- Ir3RuO8 in Immm, no. 71, +3% uniaxial strain along [100]: r2SCAN-L density of states within about 0.4 eV of the Fermi energy 0.488 states/eV per atom
- In3TeSeS2 in P1, no. 1: MS0 density of states within about 0.4 eV of the Fermi energy 0.209 states/eV per atom
- FePtCu in Imm2, no. 44, spins parallel: DFT (LDA) density of states within about 0.4 eV of the Fermi energy 0.687 states/eV per atom, spin polarization P close to the Fermi level -42.02 %, largest on-site spin moment 2.735 Bohr magnetons
- Zr3Pd2Ni2Bi2Sb2 in Pm, no. 6: DFT (r2SCAN) density of states within about 0.4 eV of the Fermi energy 0.432 states/eV per atom